## Li$_2$MgPb (space group Fm-3m, No. 225)
MACE-MPA-0 (machine-learned potential) results
remark: without LO-TO splitting
highest optical phonon frequency at Γ: 283 cm^-1